Simulation summary

Within GGA-PBEsol, indium aluminum phosphide (In₅AlP₆) (space group P4̄m2) (remark: doubtful) is found to have a mean electronic relative permittivity of 10.98 and a long-wavelength refractive index (mean over directions) of 3.313.
the Nb-Ru compound NbRu (space group P4/mmm) (at 5 GPa) was studied in GGA-PBEsol, where its lattice constant a equals 3.009 Å, its lattice constant c equals 3.345 Å, its density equals 10.63 g/cm³, its mean distance to the nearest neighbour equals 2.707 Å, its shortest distance from Ru to its first shell of neighbours equals 2.707 Å and its longest distance from Ru to its first shell of neighbours equals 3.345 Å. Experimentally, NbRu (β' martensite, tetragonal, P4/mmm) at ambient pressure has a = 3.106 Å (intermediate-temperature phase).